Calculated properties

Compound, Space group, System, Method, Remark, Result
Ta5AlSi2, I4/mcm, "neutral Ta(Al), 32-atom simulation cell", r²SCAN, -, mean outward displacement of first-shell atoms from the defect site 0.021 Å; maximum change in position of a host atom 0.039 Å
CaFe2SiP, -, "slab model of the (100) surface, ≈8 Å thick, Ca → Sr substitution at the outermost Ca sites", PBEsol, -, avg. NN distance r_NN 2.358 Å; vertical height h between the lowest and highest atoms 6.409 Å; distance from a substituted site to the nearest host atom in the film 3.178 Å
FePtO3, Cmmm, -, vdW-DF, doubtful, DOS near E_F (about ±0.4 eV) 0.520 states/eV per atom; spin polarization near the Fermi level -83.01 %
Rb2Cs2Au8AsP3, C222, -, r²SCAN, -, average distance between As and its 4 nearest neighbours 2.437 Å
Nb3Ag, Fm-3m, -, PET-OMAD-S (machine-learned potential), -, Hill shear modulus 35.41 GPa; Hill-averaged Young's modulus 99.24 GPa; ΔE_mix vs. Im-3m Nb and Im-3m Ag 222.6 meV atom⁻¹; ν (Hill average) 0.401; v_L (polycrystal) 4.806 km/s; polycrystalline transverse sound velocity 1.952 km/s
FrKAu4P2, I-4m2, "Cu(Au), on 1 of 16 sublattice sites", HSE06, -, calculated largest eigenvalue gap in the neighborhood of the Fermi level 1.440 eV; calculated occupied-unoccupied gap 1.440 eV
Y2PdGa7, P-4m2, "neutral Vac(Ga) (site 5 of 5), 30-atom simulation cell", r²SCAN, -, maximum change in position of a host atom 1.860 Å
TaZrS4, P2/m, "Sb(S) (next to 2 Ta and 1 Zr), on 1 of 16 sublattice sites", rVV10, "doubtful: the average over energy may be far from the value at the Fermi level itself, and can even change the other way", DOS near E_F (about ±0.4 eV) 0.368 states/eV per atom
Ta2Mo2Se5Te3, P1, "neutral Mo vacancy (site 1 of 2), 24-atom cell, from the pure elements", TM, doubtful: it includes the strain energy of another functional's geometry, energy of formation 3.86 eV
Pd3Cu, P63/mmc, -, MACE-MPA-0 (machine-learned potential), -, lowest q = 0 optical phonon frequency ν_opt (minus sign if imaginary) 55.63 cm⁻¹
SrRuAgP, P4/nmm, "(100) surface, 6.0 Å film", LDA, -, DOS near E_F (about ±0.2 eV) 0.617 states/eV per atom
Hf2Mn3Fe, R-3m, "neutral Hf(Fe), 24-atom simulation cell", HSE06, -, spin polarization near the Fermi level -11.80 %; net spin magnetization integrated over the cell 33.87 Bohr magnetons; maximum atom-resolved spin moment 3.354 Bohr magnetons